Computed values

## aqueous cleavage of the Si-O bond of Si(OH)-O at a bridgehead of the cage Si(OSiH2O)3SiH (a cluster model of SiO2) by HF2⁻, 3 further explicit waters, etchant at 1 mol/L, associative path
ωB97M-V/SMD//B3LYP-D4 results
remark: this method missed its lab check
reactant complex (RC) electronic energy relative to infinitely separated reactants: -51.1 kJ/mol
electronic energy of TS1 (Si–F bond formation) relative to the isolated reactants: -29.2 kJ/mol
electronic energy of the adduct intermediate relative to the separated reactants: -50.1 kJ/mol
electronic energy of the second transition state (Si–O bond breaking with hydrogen transfer) with respect to the isolated reactants: -37.2 kJ/mol
electronic energy of the post-reactive complex measured from the reactants at infinite separation: -55.7 kJ/mol

## bare Ru(0001), one impact of a neutral 25 eV Cl atom, incident along the normal, aimed at a point 0.1 Å from the highest Ru atom, on a line that passes 0.10 Å from Ru at the top and 1.48 Å from Ru 2.0 Å below the top, slab at 0 K, depths below the host's highest atom, negative above it
r2SCAN molecular dynamics results
remark: one trajectory, not a mean
instantaneous projectile kinetic energy (t = 0.7 fs): 26.77 eV
instantaneous projectile kinetic energy (t = 5.9 fs): 27.84 eV
instantaneous projectile kinetic energy (t = 11 fs): 28.19 eV
instantaneous projectile kinetic energy (t = 16.4 fs): 16.41 eV
instantaneous projectile kinetic energy (t = 19.6 fs): 1.57 eV
instantaneous projectile kinetic energy (t = 29.2 fs): 8.17 eV

## free-standing HfO2 slab (parent phase: antipolar orthorhombic Pbca, orientation: (010), cation layers: 6), indexed on a 10.0 × 5.2 × 5.0 Å cell, with 5 H2O taken up on each face per 50 Å² cell
one-shot HSE06 on r2SCAN+rVV10 orbitals and geometries results
remark: not checked against measurements
E_rel w.r.t. monoclinic P21/c bulk and H2O(g) at 0 K: 21.3 meV per cation
energy of the uncleaved crystal above the bulk monoclinic phase (space group P21/c): 56.9 meV per cation

## CF4-adsorbed hydroxylated m-ZrO2 (-111) surface, 4.5 bridging OH groups/nm², coverage 0.75 per nm², intact
r2SCAN+rVV10 results
remark: not checked against measurements
adsorption energy (negative if bound): -0.38 eV

## isolated Br⁰–Tc⁰ atom pair, lowest electronic state found, classical scattering by the repulsive part of the potential, Br striking Tc at rest, by laboratory energy
scalar-relativistic r2SCAN results
remark: not checked against measurements
S_n(E = 182 eV): 416 eV Å²
S_n(E = 545 eV): 796 eV Å²
S_n(E = 1816 eV): 1430 eV Å²
S_n(E = 5448 eV): 2250 eV Å²

## RuAl in Pm-3m, free-standing wire, 0.57 nm across and running along [110],, 8 atoms per repeat, as Al4Ru4
RPBE on rescaled r2SCAN geometries results
remark: functionals differ widely on its moments; its moments gain little, and may vanish with more k-points
electronic density of states at the Fermi energy, N(E_F): 0.889 states/(eV atom)

## Br substituting for one Ni atom at a depth of 0.2 Å in Al/Ni-terminated NiAl(110), Br relaxes off the site
rev-vdW-DF2 results
remark: this method missed its lab check on pure metals
substitution energy with Br referenced to HBr(g) − ½ H2(g) and Ni to ferromagnetic bulk Ni: -0.63 eV
impurity segregation energy, E(this site) − E(same site type 4.2 Å deep): -5.36 eV

## I atom transfer from adsorbed Al(CH3)2ClI to the Al-terminated Al3Ti(110) surface, leaving Al(CH3)2Cl*
rev-vdW-DF2 results
Al-I bond length in the transition state (breaking bond): 3.38 Å
transition-state imaginary-mode wavenumber with immobile slab atoms, sign dropped: 49 cm-1
net atomic Bader charges summed over the adsorbate in the transition state: -0.85 e
ΔZPE‡ (forward): -0.01 eV

## InGaZnO4 in the amorphous phase, O atom (bonded to 1 In, 1 Ga and 1 Zn at 1.84 to 2.08 Å), defect-free, quenched sample 8
LAK on r2SCAN geometries results
remark: such values missed their lab check; a learned potential made the glass
¹⁷O quadrupolar coupling constant C_Q: 5.03 MHz

## antiparallel bilayer PtSe2 sliding from AbC AcB to AbC BaC stacking, under a vertical pressure of 4 GPa, sites lettered from the bottom, anions in capitals
HSE06-D3(BJ) on r2SCAN+rVV10 geometries results
remark: not checked against measurements
Δ(V_vac,top − V_vac,bottom): -287.1 mV
switchable out-of-plane polarization P_2D (half the absolute change in dipole per area): 1.271 pC/m

## hexagonal MoTe2, H on the Te site, with the pure elements as reservoirs
r2SCAN+rVV10 with HSE06 band edges results
remark: not checked against measurements
defect formation energy with E_F halfway between the VBM and CBM: 2.18 eV
energetically most favorable charge state, Fermi level halfway between VBM and CBM: 0.00 e

## the reaction CNH2* → CNH* + H* on Si-terminated C54-TiSi2(111)
RPBE//rev-vdW-DF2 results
energy barrier for the surface reaction from the adsorbed initial state: 1.04 eV